DFT results

| compound | case | theory | remark | result |
|---|---|---|---|---|
| tetragonal (P42/nmc) ZrO$_2$:Sb with Sb at a cation-site fraction of 12.5% and compensating V_O at an O-site fraction of 3.12% | fully relaxed, single Zr$_{28}$Sb$_4$O$_{62}$ SQS | r²SCAN+rVV10 | the tetragonal cell is distorted, and is tetragonal only on average | mean Z* of Sb 4.31 e; mean Z* of Zr 5.45 e; mean Z* of O -2.74 e |
| Hf$_{0.5}$Zr$_{0.5}$O$_2$:Sb (Pca2₁, 12.5% cation-site substitution, 3.12% of O sites vacant for charge balance) | fully relaxed, single Hf$_{14}$Zr$_{14}$Sb$_4$O$_{62}$ SQS | r²SCAN+rVV10 | - | mean Z* of Sb 4.42 e; mean Z* of Hf 5.28 e; mean Z* of Zr 5.35 e; mean Z* of O -2.69 e |